TaNb5As2P4 (space group Imm2, #44), -3% equibiaxial strain in (001), other strain components zero | PET-OMAD-S (machine-learned potential) | min. optical phonon freq. at Γ (imag. as negative): 55.29 cm-1
Bi2O2Te (space group I4/mmm), +1.6% biaxial strain in the (001) plane | r2SCAN meta-GGA | min. optical phonon freq. at Γ (imag. as negative): -37.76 cm-1
Rh2AgIn (space group P4/mmm) | HSE06 hybrid DFT | min. optical phonon freq. at Γ (imag. as negative): 137.4 cm-1
Sn2CGe (space group I-42d, #122) | PET-OMAD-S (machine-learned potential) | min. optical phonon freq. at Γ (imag. as negative): 74.97 cm-1
Pb3CdSTe3 (space group R3m, #160) | DFT (PBEsol) | min. optical phonon freq. at Γ (imag. as negative): 39.98 cm-1
AgCuSi (space group P-6m2, #187) | SevenNet-0 (machine-learned potential) (remark: doubtful: it relaxed to a cell whose proportions differ from the given one's by over 8%) | min. optical phonon freq. at Γ (imag. as negative): 63.02 cm-1
Sn2S5 (space group C2/m) | HSE06 hybrid DFT | min. optical phonon freq. at Γ (imag. as negative): -354.9 cm-1
NaGaIn2Cl6 (space group R-3) | r2SCAN meta-GGA | min. optical phonon freq. at Γ (imag. as negative): 37.89 cm-1 | mean high-frequency relative permittivity: 3.702 | n_avg (long-wavelength limit, mean over directions): 1.924 | birefringence Δn (ne − no): 0.052
Mg6SO3Se2 (space group P1, #1), (100)-plane biaxial strain: +3% | r2SCAN meta-GGA | min. optical phonon freq. at Γ (imag. as negative): 78.97 cm-1 | mean high-frequency relative permittivity: 3.987 | n_avg (long-wavelength limit, mean over directions): 1.997
LaGaSe2 (space group P2_1, #4), (001)-plane biaxial strain: +1% | MACE-MPA-0 (machine-learned potential) | min. optical phonon freq. at Γ (imag. as negative): 50.65 cm-1
SrSi4O9 (space group C2, #5) | DFT (PBEsol) | min. optical phonon freq. at Γ (imag. as negative): 67.16 cm-1 | mean high-frequency relative permittivity: 3.060 | n_avg (long-wavelength limit, mean over directions): 1.749
RbHg2InSe4 (space group I222, #23) | r2SCAN meta-GGA | min. optical phonon freq. at Γ (imag. as negative): 30.84 cm-1 | mean high-frequency relative permittivity: 5.525 | n_avg (long-wavelength limit, mean over directions): 2.351
Na2PtSe2 (space group Cmc2_1, #36) | PET-MAD-S 1.6 (machine-learned potential) | min. optical phonon freq. at Γ (imag. as negative): 20.66 cm-1
NbRuCo2 (space group P4/mmm, #123) | BEEF-vdW | min. optical phonon freq. at Γ (imag. as negative): 156.2 cm-1
SrPb3Te4 (space group Cmmm, #65) | DFT (PBEsol) | min. optical phonon freq. at Γ (imag. as negative): 24.75 cm-1
Ti3WPd2 (space group Cmmm, #65), under an applied pressure of 4.5 GPa | r2SCAN meta-GGA | min. optical phonon freq. at Γ (imag. as negative): 103.4 cm-1